Q: What does r2SCAN give for Ar interstitial migration in Ni3Si [#221] (Ar substituting for Si and displacing it when at rest, top saddle along the 3D diffusion path, Ar bonded to 9 Ni and 4 Si, host Ni shifted off ideal lattice positions)?
A: The nearest Ar–Ni separation is 2.31 Å, the nearest Ar–Si separation is 2.69 Å and the off-center displacement of Ar from the vacancy at the nearest ideal Ni site is 0.08 Å.